| crystal | space group | case | functional | result |
|---|---|---|---|---|
| YbPdSn2 | Cmcm | - | r2SCAN meta-GGA | ΔEf -0.70 eV per atom |
| La2NSeF | Cmme | - | r2SCAN meta-GGA | magnetic moment 0.00 μB per atom |
| MgIn2SiP4 | I-42m | - | r2SCAN meta-GGA | optical permittivity ε_opt 8.62; lowest zone-centre optical mode frequency 84 cm^-1; highest Γ-point phonon frequency including LO–TO splitting 481 cm^-1 |
| GaSn2Br5 | P21/c | - | r2SCAN+rVV10 | magnetic moment 0.00 μB per atom |
| Tc2OsC | P-6m2 | - | DFT (PBEsol) | logarithmic average frequency of the Eliashberg function α²F(ω) with spin-orbit effects 30.1 meV; defect-free London length λL with spin-orbit effects included 36 nm; intrinsic coherence length ξ0 (SOC included) 1816 nm; λep⟨(ħω)²⟩ including spin–orbit effects 622 meV² |
| WReTe2 | Pm | - | r2SCAN+rVV10 | ΔEf -0.06 eV per atom |
| PrAg2Zn | Fm-3m | - | r2SCAN meta-GGA | theoretical density 8.23 g/cm³; decomposition energy ΔEd (compound minus competing phases) 125 meV atom⁻¹; N(EF) 1.02 per eV per atom |
| HfTiSi | I4/mmm | - | r2SCAN meta-GGA | site magnetic moment (max.) 0.63 μB; saturation magnetization 0.00 T; magnitude of the spin polarisation P at the Fermi energy 0.0 %; energy by which FM order is favored over the best competing order -7 meV per magnetic atom |
| SrLuCuTe3 | Cmcm | - | r2SCAN+rVV10 | calculated band-gap energy 0.83 eV |
| TiSnO4 | P2/c | - | r2SCAN meta-GGA | theoretical density 5.79 g/cm³; decomposition energy ΔEd (compound minus competing phases) 21 meV atom⁻¹; atomisation energy per atom 5.80 eV per atom |
| Ag2CdTeI2 | Imm2 | carriers: electrons | a calculation of masses (PBEsol's bands fitted to HSE06's, with spin-orbit coupling) | HSE06 conduction-band effective mass in the light-mass direction 0.17 mₑ; maximum eigenvalue of the electron effective mass tensor at the HSE06 level 0.19 mₑ; HSE06 electron DOS mass 0.17 mₑ; assured electron DOS mass mde calculated with the HSE06 hybrid functional 0.17 mₑ; n-type Fermi surface complexity factor Nv*K* from HSE06 0.9; assured electron complexity factor (HSE06) 0.9 |
| Na2CdCl4 | Pbam | - | HSE06 hybrid DFT | calculated Eg (direct) 5.18 eV |
| InTaSe2 | P-6m2 | - | r2SCAN+rVV10 | solar absorptance αs (flat surface) 53 %; plasmonic FOM (−Re ε/Im ε) at 633 nm 0.00; reflectivity R(λ = 633 nm) 45 % |
| Li2GeS3 | Cmc21 | - | DFT-LDA | 1/α at 30.4 nm (TDDFT) 194.3 nm; 1/α at 58.4 nm (TDDFT) 27.2 nm; TD-DFT reflectivity R at λ = 30.4 nm 0.13 %; TD-DFT reflectivity R at λ = 58.4 nm 5.3 %; 1/e absorption depth at 30.4 nm normalised to that at 58.4 nm 7.1 |
| Ba2Mg2SeS3 | Cm | - | r2SCAN, of the electrons alone, at long wavelengths | linear birefringence 0.028; refractive index 2.136 |
| Ba15Be4O12Te7 | P-3m1 | - | r2SCAN meta-GGA | calculated Kane energy at the minimum direct band gap 0.09 eV |